Simulation summary

At the r2SCAN+rVV10 level, CaY6Te8 [Fm-3m] shows a calculated energy gap of 0.00 eV.
At the r2SCAN+rVV10 level, R-3c Ga2O3(0001) on P63mc CdS(0001)A shows a separation work of 1.33 J/m2, a minimum atom–atom distance between film and substrate of 2.31 Å and a potential step due to the interface dipole of 0.265 eV.